Calculated properties

| formula | space group | method | calculated E_gap [eV] |
|---|---|---|---|
| orthorhombic Cs2NiMnS4 | #70 | HSE06 | 0.00 |
| orthorhombic Ni2CuSn | #59 | r2SCAN | 0.00 |